First-principles data

According to LDA, V2TaMoS8 (space group #44) (remark: doubtful: it includes the strain energy of another functional's geometry) has a formation energy of -1.2 eV/atom. According to rev-vdW-DF2, Hf3Te2 (space group #139) has a density of states within about 0.4 eV of the Fermi level of 0.607 states/eV per atom. According to r2SCAN, a La substitutional on Sr (3-fold site) in Sr5Pd2In (space group #69) (1-in-20 replacement) has a density of states within about 0.4 eV of the Fermi level of 0.543 states/eV per atom. At the r2SCAN level, Ga substituting for Ti in Mg2TiO4 (space group P4122) (1 in 4) shows a net spin moment of the cell of 1 μB and a largest spin moment on one atom of 0.286 μB.